compound & method & remark & Φ$_{Bn}$ [eV] & Φ$_{Bp}$ [eV] \\
\hline
film of TiC (100) on Rb$_{2}$S$_{3}$ (110) & r2SCAN+rVV10 with HSE06 band edges & this method failed a lab check: a barrier's change between two metals on one substrate & 1.82 & 0.572 \\
film of Rh (100) on LiF (100) & r2SCAN+rVV10 with HSE06 band edges & this method failed a lab check: a barrier's change between two metals on one substrate & 5.81 & 6.03 \\